Computed values

compound, space group, system, functional, remark, result
Sc2AsSb, R-3m, -, PBEsol, -, volume 22 Å³ per atom
BiSb3Te6, C2/m, C2/m order with 37% unlike pairs, r2SCAN, doubtful: it includes the strain energy of another functional's geometry, formation energy 0.0 eV per atom